DFT results

titanium silicide TiSi2 (space group Cmcm, No. 63), Ru diffusion by exchange with a vacancy, on Ti's site, paired with a vacancy of Ti, axes a < c < b
functional: PBEsol on r²SCAN geometries
remark: the same calculation in r2SCAN missed its lab check; an upper bound
Ea for diffusion at constant cv: 4.36 eV

zirconium silicide ZrSi2 (space group Cmcm, No. 63), Mo diffusion by exchange with a vacancy, on Zr's site, paired with a vacancy of Zr, axes c < a < b
functional: RPBE on r²SCAN geometries
remark: the same calculation in r2SCAN missed its lab check; an upper bound
Ea for diffusion at constant cv: 4.08 eV

tantalum aluminum carbide Ta2AlC (space group P63/mmc, No. 194), vanadium diffusion by exchange with a vacancy, on Al's site, paired with a vacancy of Al
functional: r²SCAN
remark: this method missed its lab check
Ea for diffusion at constant cv: 1.23 eV

titanium nitride TiN (space group Fm-3m, No. 225), Bi diffusion by exchange with a vacancy, on N's site, paired with a vacancy of N
functional: r²SCAN
remark: this method missed its lab check
Ea for diffusion at constant cv: 2.70 eV

nickel silicide Ni2Si (space group Pnma, No. 62), Ti diffusion by exchange with a vacancy, on Ni's site, paired with a vacancy of Ni, axes b < a < c
functional: RPBE on r²SCAN geometries
remark: the same calculation in r2SCAN missed its lab check
Ea for diffusion at constant cv: 1.29 eV

molybdenum nitride MoN (space group Pnma, No. 62), Be diffusion by exchange with a vacancy, on Mo's site, paired with a vacancy of Mo, axes b < c < a
functional: PBEsol on r²SCAN geometries
remark: the same calculation in r2SCAN missed its lab check; the perfect host can distort, which makes this less sure; a structure wasn't relaxed in its final electronic state
Ea for diffusion at constant cv: 2.24 eV

hafnium carbide HfC (space group Fm-3m, No. 225), Si diffusion by exchange with a vacancy, on Hf's site, paired with a vacancy of Hf
functional: optB86b-vdW on r²SCAN geometries
remark: the same calculation in r2SCAN missed its lab check; a lower path may be missing
Ea for diffusion at constant cv: 2.19 eV

TiTaN2 (space group I41/amd), Fe migration by the vacancy mechanism, an ordered alloy, on N's site, paired with a vacancy of N
functional: r²SCAN
remark: this method missed its lab check
Ea for diffusion at constant cv: 2.30 eV

TaN (space group P-6m2), In migration by the vacancy mechanism, on N's site, paired with a vacancy of N
functional: optB86b-vdW on r²SCAN geometries
remark: the same calculation in r2SCAN missed its lab check; may not be converged with the cell's size; a structure wasn't relaxed in its final electronic state
Ea for diffusion at constant cv: 2.98 eV

niobium nitride NbN (space group P-6m2, No. 187), Sn diffusion by exchange with a vacancy, on N's site, paired with a vacancy of N
functional: PBEsol on r²SCAN geometries
remark: the same calculation in r2SCAN missed its lab check; an upper bound
Ea for diffusion at constant cv: 3.16 eV

Ni2Al3 (space group P-3m1), Na migration by the vacancy mechanism, on Al's site, paired with a vacancy of Al
functional: optB86b-vdW on r²SCAN geometries
remark: the same calculation in r2SCAN missed its lab check; an upper bound
Ea for diffusion at constant cv: 0.59 eV

PtAl2 (space group Fm-3m), Nb migration by the vacancy mechanism, on Al's site, paired with a vacancy of Al
functional: optB86b-vdW on r²SCAN geometries
remark: the same calculation in r2SCAN missed its lab check
Ea for diffusion at constant cv: 1.04 eV

niobium boride NbB2 (space group P6/mmm, No. 191), Bi diffusion by exchange with a vacancy, on Nb's site, paired with a vacancy of Nb
functional: PBEsol on r²SCAN geometries
remark: the same calculation in r2SCAN missed its lab check
Ea for diffusion at constant cv: 5.69 eV

niobium silicide NbSi2 (space group P6222, No. 180), Cu diffusion by exchange with a vacancy, on Si's site, paired with a vacancy of Si
functional: r²SCAN
remark: this method missed its lab check
Ea for diffusion at constant cv: 0.85 eV

Rh-Al compound RhAl (space group Pm-3m, No. 221), Cd diffusion by exchange with a vacancy, on Rh's site, paired with a vacancy of Rh
functional: optB86b-vdW on r²SCAN geometries
remark: the same calculation in r2SCAN missed its lab check; may not be converged with the cell's size; an upper bound
Ea for diffusion at constant cv: 3.08 eV

molybdenum carbide Mo2C (space group Pbcn, No. 60), Sn diffusion by exchange with a vacancy, on Mo's site, paired with a vacancy of Mo, axes a < c < b
functional: PBEsol on r²SCAN geometries
remark: the same calculation in r2SCAN missed its lab check
Ea for diffusion at constant cv: 2.50 eV

rhodium silicide RhSi (space group Pnma, No. 62), Pt diffusion by exchange with a vacancy, on Si's site, paired with a vacancy of Si, axes b < a < c
functional: RPBE on r²SCAN geometries
remark: the same calculation in r2SCAN missed its lab check; an upper bound
Ea for diffusion at constant cv: 0.16 eV

vanadium nitride VN (space group P-6m2, No. 187), Na diffusion by exchange with a vacancy, on V's site, paired with a vacancy of V
functional: PBEsol on r²SCAN geometries
remark: the same calculation in r2SCAN missed its lab check; a structure wasn't relaxed in its final electronic state
Ea for diffusion at constant cv: 2.17 eV

ScAl (space group Pm-3m), Ir migration by the vacancy mechanism, on Al's site, paired with a vacancy of Al
functional: PBEsol on r²SCAN geometries
remark: the same calculation in r2SCAN missed its lab check; the whole cell distorts, so it may depend on the cell's size; an upper bound
Ea for diffusion at constant cv: 2.44 eV

titanium aluminum nitride Ti2AlN (space group P63/mmc, No. 194), Sn diffusion by exchange with a vacancy, on Al's site, paired with a vacancy of Al
functional: PBEsol on r²SCAN geometries
remark: the same calculation in r2SCAN missed its lab check
Ea for diffusion at constant cv: 0.49 eV

niobium carbide NbC (space group Fm-3m, No. 225), Zn diffusion by exchange with a vacancy, on C's site, paired with a vacancy of C
functional: PBEsol on r²SCAN geometries
remark: the same calculation in r2SCAN missed its lab check; the ideal crystal is unstable in this method
Ea for diffusion at constant cv: 2.75 eV

hafnium boride HfB2 (space group P6/mmm, No. 191), Y diffusion by exchange with a vacancy, on Hf's site, paired with a vacancy of Hf
functional: optB86b-vdW on r²SCAN geometries
remark: the same calculation in r2SCAN missed its lab check; may not be converged with the cell's size
Ea for diffusion at constant cv: 6.58 eV

Ru2Al3 (space group I4/mmm), K migration by the vacancy mechanism, on Ru's site, paired with a vacancy of Ru
functional: PBEsol on r²SCAN geometries
remark: the same calculation in r2SCAN missed its lab check; may not be converged with the cell's size
Ea for diffusion at constant cv: 2.28 eV

TiB2 (space group P6/mmm), Ta migration by the vacancy mechanism, on Ti's site, paired with a vacancy of Ti
functional: r²SCAN
remark: this method missed its lab check; may not be converged with the cell's size
Ea for diffusion at constant cv: 7.38 eV

IrAl (space group Pm-3m), Os migration by the vacancy mechanism, on Ir's site, paired with a vacancy of Ir
functional: optB86b-vdW on r²SCAN geometries
remark: the same calculation in r2SCAN missed its lab check; an upper bound
Ea for diffusion at constant cv: 5.58 eV

ruthenium silicide RuSi (space group Pm-3m, No. 221), Li diffusion by exchange with a vacancy, on Si's site, paired with a vacancy of Si
functional: r²SCAN
remark: this method missed its lab check; may not be converged with the cell's size
Ea for diffusion at constant cv: 2.72 eV

zirconium nitride ZrN (space group Fm-3m, No. 225), Sc diffusion by exchange with a vacancy, on Zr's site, paired with a vacancy of Zr
functional: r²SCAN
remark: this method missed its lab check
Ea for diffusion at constant cv: 4.42 eV

NbAl3 (space group I4/mmm), Sn migration by the vacancy mechanism, on Al's site, paired with a vacancy of Al
functional: PBEsol on r²SCAN geometries
remark: the same calculation in r2SCAN missed its lab check
Ea for diffusion at constant cv: 0.54 eV

TiSi (space group Pnma), Ge migration by the vacancy mechanism, on Si's site, paired with a vacancy of Si, axes b < c < a
functional: PBEsol on r²SCAN geometries
remark: the same calculation in r2SCAN missed its lab check
Ea for diffusion at constant cv: 2.84 eV

Ni-Al compound NiAl (space group Pm-3m, No. 221), Ca diffusion by exchange with a vacancy, starting from Ca on Ni's site and a vacancy of Ni, whose lowest pair has Ca moved to Al's site
functional: RPBE on r²SCAN geometries
remark: the same calculation in r2SCAN missed its lab check; may not be converged with the cell's size; an upper bound
Ea for diffusion at constant cv: 2.25 eV

RuAl (space group Pm-3m), Ga migration by the vacancy mechanism, on Ru's site, paired with a vacancy of Ru
functional: r²SCAN
remark: this method missed its lab check; an upper bound
Ea for diffusion at constant cv: 2.15 eV

titanium silicide Ti5Si3 (space group P63/mcm, No. 193), Ca diffusion by exchange with a vacancy, on Ti's site, paired with a vacancy of Ti
functional: RPBE on r²SCAN geometries
remark: the same calculation in r2SCAN missed its lab check; an upper bound
Ea for diffusion at constant cv: 2.51 eV